DFT results

* rhombohedral GeSi₇C₈ (R3m): r²SCAN ε_elec from r2SCAN 6.93
* tetragonal AlCu₂MgSi₃AsP₈ (P-4): r²SCAN ε_elec from r2SCAN 11.79
* tetragonal GaSbO₄ (I4₁md): r²SCAN ε_elec from r2SCAN 4.08
* cotunnite-type SnCl₂ (Pnma): r²SCAN ε_elec from r2SCAN 4.73
* rhombohedral TaSrCs₂O₃F₃ (R3m): r²SCAN ε_elec from r2SCAN 2.86
* Si3CO4 (C2/c): r²SCAN ε_elec from r2SCAN 2.71
* orthorhombic AgLiNa₂O₂ (Ibam): r²SCAN ε_elec from r2SCAN 3.88
* TlAgCd2Se2S2 (Fmm2): r²SCAN ε_elec from r2SCAN 8.80
* rhombohedral Al₃CdSb₃Se (R3m): r²SCAN ε_elec from r2SCAN 9.68
* tetragonal VNbO₅ (P4/n): r²SCAN ε_elec from r2SCAN 5.15
* RaHfS3 (Pnma): r²SCAN ε_elec from r2SCAN 6.22
* Y3AgCu2Se6 (P31m): r²SCAN ε_elec from r2SCAN 8.08